crystal & space group & case & theory & remark & result \\
\hline
HfZrAsP & P-3m1, No. 164 & (11-20) facet, film thickness 3.7 Å & HSE06 hybrid DFT & - & theoretical band gap 0.0 eV \\
FrScSe2 & P6_3/mmc, No. 194 & radium at the francium position (Ra_Fr), sublattice concentration 1/8 & HSE06 hybrid DFT & - & theoretical max. energy gap near EF 2.078 eV; theoretical gap between the highest occupied and lowest unoccupied levels 0.000 eV \\
LaNi2In & P6_3/mmc, No. 194 & (11-20) facet, film thickness 11.0 Å & r2SCAN meta-GGA & - & mean nearest-neighbour (NN) spacing 2.553 Å; slab thickness between the outermost nuclei 9.411 Å; min. internuclear distance 2.439 Å \\
La2PoH4 & R-3m, No. 166 & antimony at the polonium position (Sb_Po), sublattice concentration 1/4 & r2SCAN meta-GGA & - & unit-cell parameter a 4.111 Å; lattice parameter c 24.62 Å; average of the 14 shortest interatomic distances from the doping site 3.420 Å; ΔV/V (per-atom volumes) -0.620 % \\
NiAs-type aluminum arsenide & P6_3/mmc, No. 194 & - & OFR2 & - & electronic density of states near the Fermi level (within about 0.4 eV) 0.208 states/eV per atom \\
ZrTa3Nb4 & P4/mmm, No. 123 & hafnium at the zirconium position (Hf_Zr), sublattice concentration 1/4 & r2SCAN+SOC & - & electronic density of states near the Fermi level (within about 0.4 eV) 1.433 states/eV per atom \\
TaW5Mo & Fmm2, No. 42 & (010) facet, film thickness 11.2 Å & r2SCAN meta-GGA & - & mean nearest-neighbour (NN) spacing 2.705 Å; slab thickness between the outermost nuclei 9.252 Å; min. internuclear distance 2.652 Å \\
HfPtPdCu & I-4m2, No. 119 & neutral palladium antisite on the platinum site (Pd_Pt), vs. pure elements, 32 atoms/cell & r2SCAN+SOC & doubtful: it includes the strain energy of another functional's geometry & E_form 0.6 eV \\